compound	symmetry	case	functional	result
Hf₄SiP	No. 124	(101) surface, 6.0 Å slab	r2SCAN	average nearest-neighbor distance ⟨dNN⟩ 2.643 Å; slab thickness between the outermost nuclei 4.590 Å; min. internuclear distance 2.561 Å
CaPtZn₂	No. 160	(112̄0) surface, 8.7 Å slab	r2SCAN	average nearest-neighbor distance ⟨dNN⟩ 2.641 Å; slab thickness between the outermost nuclei 6.423 Å; min. internuclear distance 2.484 Å
BaZn₂Bi₂	No. 164	(101̄1) surface, 3.6 Å slab	r2SCAN	average nearest-neighbor distance ⟨dNN⟩ 2.907 Å; slab thickness between the outermost nuclei 1.040 Å; min. internuclear distance 2.757 Å
AgCu₂PSe₄	No. 121	(100) surface, 11.4 Å slab	r2SCAN	average nearest-neighbor distance ⟨dNN⟩ 2.302 Å; slab thickness between the outermost nuclei 11.50 Å; min. internuclear distance 2.167 Å
D019 Ti₃In	-	(101̄0) surface, 10.1 Å slab	r2SCAN	average nearest-neighbor distance ⟨dNN⟩ 2.892 Å; slab thickness between the outermost nuclei 8.631 Å; min. internuclear distance 2.852 Å
Hg₂Zn₃S₅	No. 44	(010) surface, 9.9 Å slab	HSE06	average nearest-neighbor distance ⟨dNN⟩ 2.371 Å; slab thickness between the outermost nuclei 8.030 Å; min. internuclear distance 2.331 Å
TiSi2-type TiGe₂	-	(001) surface, 6.5 Å slab	PBEsol	average nearest-neighbor distance ⟨dNN⟩ 2.639 Å; slab thickness between the outermost nuclei 4.580 Å; min. internuclear distance 2.577 Å
Ba₅P₄	No. 64	(001) surface, 16.7 Å slab	HSE06	average nearest-neighbor distance ⟨dNN⟩ 2.982 Å; slab thickness between the outermost nuclei 14.99 Å; min. internuclear distance 2.251 Å
Rh₂NiSn	No. 225	(110) surface, 4.3 Å slab	PBEsol	average nearest-neighbor distance ⟨dNN⟩ 2.553 Å; slab thickness between the outermost nuclei 2.709 Å; min. internuclear distance 2.509 Å
InAlSe₂	No. 15	(001) surface, 9.8 Å slab	r2SCAN	average nearest-neighbor distance ⟨dNN⟩ 2.494 Å; slab thickness between the outermost nuclei 8.670 Å; min. internuclear distance 2.263 Å
TiNbMoAl	P4mm	(110) surface, 6.9 Å film	r2SCAN	average nearest-neighbor distance ⟨dNN⟩ 2.702 Å; slab thickness between the outermost nuclei 4.758 Å; min. internuclear distance 2.625 Å
MgVN₂	No. 166	(112̄0) surface, 5.8 Å slab	r2SCAN	average nearest-neighbor distance ⟨dNN⟩ 1.911 Å; slab thickness between the outermost nuclei 4.540 Å; min. internuclear distance 1.820 Å
Cd4HgSSe4	Imm2	(100) surface, 6.4 Å film	HSE06	average nearest-neighbor distance ⟨dNN⟩ 2.578 Å; slab thickness between the outermost nuclei 4.755 Å; min. internuclear distance 2.489 Å
ScTi₃	-	(001) thin film, ~9 Å slab cut parallel to {0001} of the hexagonal parent structure, with Sn occupying the outermost Sc sites	PBEsol	average nearest-neighbor distance ⟨dNN⟩ 2.764 Å; separation of the outermost nuclei along the surface normal 7.537 Å; shortest interatomic distance between a substituted site and the remainder of the film 2.984 Å
TiS₂	No. 160	two-dimensional (2D) nanosheet, 2L	r2SCAN+D3(BJ)	average nearest-neighbor distance ⟨dNN⟩ 2.436 Å; separation of the outermost nuclei along the surface normal 9.027 Å; mean spacing of neighbouring layers 6.031 Å
CoPd₄Al₅	No. 123	(101) surface, 5.8 Å slab	PBEsol	average nearest-neighbor distance ⟨dNN⟩ 2.466 Å; slab thickness between the outermost nuclei 5.291 Å; min. internuclear distance 2.332 Å
Zr3NbN3	Cmcm	(110) surface, 12.6 Å film	r2SCAN	average nearest-neighbor distance ⟨dNN⟩ 2.174 Å; slab thickness between the outermost nuclei 11.15 Å; min. internuclear distance 2.096 Å
Ba4SSe3	R-3m	(11-20) surface, 9.2 Å film	HSE06	average nearest-neighbor distance ⟨dNN⟩ 3.106 Å; slab thickness between the outermost nuclei 6.899 Å; min. internuclear distance 3.025 Å
Sb₄Te₃	No. 166	(112̄0) surface, 10.8 Å slab	r2SCAN	average nearest-neighbor distance ⟨dNN⟩ 2.864 Å; slab thickness between the outermost nuclei 8.737 Å; min. internuclear distance 2.746 Å
Mo₂S₂SeTe	No. 12	two-dimensional (2D) nanosheet, 2L	HSE06+D3	average nearest-neighbor distance ⟨dNN⟩ 2.451 Å; separation of the outermost nuclei along the surface normal 10.44 Å; mean spacing of neighbouring layers 6.960 Å
Zr₃Ti₃SiAs₂	No. 189	(101̄0) surface, 6.0 Å slab	r2SCAN	average nearest-neighbor distance ⟨dNN⟩ 2.626 Å; slab thickness between the outermost nuclei 4.514 Å; min. internuclear distance 2.519 Å
In₃Al₂P₃Sb₂	No. 8	(010) surface, 6.3 Å slab	HSE06	average nearest-neighbor distance ⟨dNN⟩ 2.486 Å; slab thickness between the outermost nuclei 5.226 Å; min. internuclear distance 2.318 Å
Ba₂La₄As₃N₂	No. 139	(101) surface, 9.5 Å slab	r2SCAN	average nearest-neighbor distance ⟨dNN⟩ 2.639 Å; slab thickness between the outermost nuclei 8.992 Å; min. internuclear distance 2.216 Å
InGaS₂	No. 11	(010) surface, 11.0 Å slab	HSE06	average nearest-neighbor distance ⟨dNN⟩ 2.355 Å; slab thickness between the outermost nuclei 10.01 Å; min. internuclear distance 2.143 Å
PtGaAl₄	No. 141	(110) surface, 4.2 Å slab	r2SCAN	average nearest-neighbor distance ⟨dNN⟩ 2.494 Å; slab thickness between the outermost nuclei 2.698 Å; min. internuclear distance 2.421 Å
Ta₃WMo₂	No. 123	(110) surface, 9.0 Å slab	r2SCAN	average nearest-neighbor distance ⟨dNN⟩ 2.729 Å; slab thickness between the outermost nuclei 6.791 Å; min. internuclear distance 2.701 Å
KMnSbI6	P312	(11-20) surface, 15.1 Å film	HSE06	average nearest-neighbor distance ⟨dNN⟩ 2.893 Å; slab thickness between the outermost nuclei 14.65 Å; min. internuclear distance 2.646 Å
Mg₃Ga	-	(111) thin film, about 12 Å thick, with aluminum in place of the outermost gallium	PBEsol	average nearest-neighbor distance ⟨dNN⟩ 3.026 Å; separation of the outermost nuclei along the surface normal 10.13 Å; shortest interatomic distance between a substituted site and the remainder of the film 3.015 Å
ZrReSe4	C2/m	sheet, 2 layers	r2SCAN+rVV10	average nearest-neighbor distance ⟨dNN⟩ 2.550 Å; separation of the outermost nuclei along the surface normal 10.14 Å; mean spacing of neighbouring layers 6.407 Å
TiPd₇Cu₄	No. 164	(101̄0) surface, 11.1 Å slab	r2SCAN	average nearest-neighbor distance ⟨dNN⟩ 2.507 Å; min. internuclear distance 2.446 Å
L10 CoNi	-	(110) surface, 6.9 Å slab	PBEsol	average nearest-neighbor distance ⟨dNN⟩ 2.368 Å; slab thickness between the outermost nuclei 5.053 Å; min. internuclear distance 2.352 Å
TiRu2Ni3Al4	-	(110) film, about 8 Å thick, with Ag for the outermost Al	PBEsol	average nearest-neighbor distance ⟨dNN⟩ 2.459 Å; separation of the outermost nuclei along the surface normal 8.032 Å; shortest interatomic distance between a substituted site and the remainder of the film 2.567 Å